Calculated properties

According to transition-state theory on HSE06-D3(BJ)//r²SCAN+rVV10, the reaction O-H* + AlMe2(OiPr) → O-AlMe(OiPr)* + CH4 (AlMe2(OiPr) = isopropoxodimethylaluminium) at a full inhibitor layer of bis(dimethylamino)dimethylsilane (bound by SiMe2(NMe2)2 + H* → SiC4H12N* + C2H7N; 2.1 per nm²), less one molecule per cell, on amorphous SiO2 with 4.1×10¹⁴ OH/cm² (1.45 nm² cell, gas at 10 Pa) (remark: not checked against measurements; one patch of a glass that a learned potential made; the reference layer relaxed to a lower form; the slab has a lower form; with estimated vibrations) has a log10 of the net rate per site in s⁻¹ at 150 °C, ignoring competing reactions of -1.7, a log10 of the net rate per site in s⁻¹ at 250 °C, ignoring competing reactions of 0.4 and a log10 of the net rate per site in s⁻¹ at 350 °C, ignoring competing reactions of -0.1.
According to transition-state theory on optB88-vdW//r²SCAN+rVV10, the reaction Mo(cht)(CO)2* + H2 → Mo(cht)(CO)(H2)* + CO on amorphous Si3N4 (4.3 NH2/nm², 4.3 NH/nm²) after the reaction Mo(cht)(CO)3 → Mo(cht)(CO)2* + CO (1.16 nm² cell, gas at 10 Pa) (remark: not checked against measurements; its edge-sharing tetrahedra may be unusually reactive; one patch of a glass that a learned potential made; the slab has a lower form; with estimated vibrations) has a log10 of the net rate per site in s⁻¹ at 150 °C, ignoring competing reactions of -20.0, a log10 of the net rate per site in s⁻¹ at 250 °C, ignoring competing reactions of -15.5, a log10 of the net rate per site in s⁻¹ at 350 °C, ignoring competing reactions of -12.5 and a log10 of the net rate per site in s⁻¹ at 450 °C, ignoring competing reactions of -10.2.